DFT results

Formula	Space group	Theory	Free-carrier plasma energy [eV]
Sb2Sn3Te3	P4/mmm	r2SCAN, from the optical spectrum	2.04
Cs4Ga5Pd	I4mm	r2SCAN, from the optical spectrum	2.37